Calculated properties

When an ultrathin sheet of Sb<sub>2</sub>STe<sub>2</sub> [R3m] (1 layer) is calculated with HSE06 hybrid DFT (remark: doubtful), the electron affinity is 3.86 eV. We ran DFT (PBE) on the (010) surface of Sr2Si [Pnma] (10.2 Å film) and found that its electron affinity is 2.45 eV. We ran HSE06 hybrid DFT on SnGeSi<sub>4</sub>(010) [Imm2] (6.1 Å film, hydrogen-capped) and found that its electron affinity is 3.21 eV. We ran DFT (PBE) on the (0001) surface of alpha-Al2O3 [R-3c] (8.7 Å film) and found that its electron affinity is 1.76 eV. Experimentally, Al2O3 (phase not stated) has an electron affinity of 1 eV. We ran DFT (PBE) on ilmenite-type sodium niobate(10-11) [R-3] (8.9 Å film) and found that its electron affinity is 2.33 eV. When an ultrathin sheet of Ga<sub>3</sub>InSe<sub>4</sub> [Cm] (2 layers) is calculated with PBE+D3 (remark: doubtful), the electron affinity is 4.28 eV. We ran HSE06@PBE on an ultrathin sheet of GaInSe<sub>2</sub> [P6<sub>3</sub>mc] (4 layers) (remark: doubtful) and found that its electron affinity is 4.16 eV. We ran DFT (PBE) on ZnCdNF(11-20) [P3m1] (5.1 Å film) and found that its electron affinity is 4.72 eV. We ran DFT (PBE) on Si<sub>2</sub>GeSn(11-20) [R3m] (10.2 Å film, hydrogen-capped) and found that its electron affinity is 3.55 eV. We ran DFT-LDA on the (11-20) surface of B2NP [R3m] (8.7 Å film) and found that its electron affinity is 4.89 eV. When ZnMgF<sub>4</sub>(100) [P-42<sub>1</sub>m] (7.1 Å film) is calculated with HSE06@PBE, the electron affinity is 3.91 eV. We ran DFT (PBE) on AlBAsSb(11-20) [R3m] (5.8 Å film) and found that its electron affinity is 4.05 eV. We ran DFT (PBEsol) on the (010) surface of Sc3AlN4 [C2/m] (4.6 Å film) and found that its electron affinity is 3.29 eV. When MgCdSTe(11-20) [P3m1] (4.3 Å film) is calculated with PBE+D3, the electron affinity is 3.00 eV. When GeSi<sub>2</sub>N<sub>4</sub>(010) [P2<sub>1</sub>/m] (5.9 Å film) is calculated with DFT (PBEsol), the electron affinity is 4.64 eV. When Ti<sub>2</sub>N<sub>2</sub>O(110) [Cmc2<sub>1</sub>] (5.2 Å film) is calculated with DFT (PBE), the electron affinity is 2.67 eV.